We ran r²SCAN on an O atom (bonded to 2 In and 2 Zn; 3.55 Å from the defect) at interstitial H (charge +1; as a hydroxyl; nearest metals In at 2.5 Å, In at 2.6 Å, Zn at 2.8 Å, In at 3.1 Å and Ga at 3.3 Å) in amorphous multicomponent oxide with In, Ga and Zn cations in a mole ratio of 10:1:1 (remark: not checked against measurements; a learned potential made the glass; without the cell's charged background, about 0.2 eV higher per unit of positive charge; with the core hole its sign may differ) and found that its initial-state contribution to the O 1s binding energy shift from the average over O atoms in the defect-free film is 0.12 eV and its O 1s binding energy shift in the initial-state approximation, relative to the same atom without the defect is 0.36 eV.